Computed values

1. orthorhombic Si₂Se in Cmcm, No. 63: optB86b-vdW magnetic moment 0.00 Bohr magnetons per atom
2. hexagonal barium bismuth nitride (Ba₃BiN) in P6₃/mmc, No. 194: phonons at Γ and the response to a field (r²SCAN+rVV10) low-frequency dielectric constant used as input to AMSET 32.0, ħω_po 22 meV
3. orthorhombic zirconium tantalum carbide (ZrTa₂C₃) in Immm, No. 71: DFT-r2SCAN ΔEf -0.82 eV per atom
4. orthorhombic Cd₃Se₂S in Cmc2₁, No. 36: r²SCAN's bands fitted to HSE06's (with spin-orbit coupling) E_CBM − E_VBM of the bands used (HSE06+SOC) 1.69 eV
5. tetragonal hafnium titanium oxide (Hf₂TiO₆) in P4₂/mnm, No. 136: DFT-r2SCAN calculated density 7.82 g/cc, formation energy ΔEcp relative to the most competing phases 50 meV atom⁻¹, cohesive energy 7.42 eV per atom
6. β-Tb(110): DFT-r2SCAN (remark: perhaps lowered by a distortion) E_surf 0.97 J/m2
7. rhombohedral intermetallic Fe₃Co₂(011̄8) in R3̄m, No. 166: DFT-r2SCAN E_surf 2.74 J/m2
8. orthorhombic potassium manganese bromide (KMnBr₃) in Pnma, No. 62: DFT-HSE06 Heyd–Scuseria–Ernzerhof (HSE06) bulk modulus B 18 GPa, HSE06 shear modulus G 10 GPa, E (HSE06) 24 GPa